We ran PBEsol on Pt3IrAl4 (R3) and found that its atomic volume is 14.3 Å³ per atom.
We ran PBE on SnSiGe<sub>2</sub> (P3m1, no. 156) (+3% uniaxial deformation along [1-100]) and found that its lattice parameter a is 4.263 Å, its c is 20.44 Å, its ρ<sub>calc</sub> is 4.614 g cm⁻³, its mean nearest-neighbor separation is 2.512 Å, its shortest Si nearest-neighbour distance is 2.424 Å and its longest Si–neighbour distance in the first coordination sphere is 2.570 Å.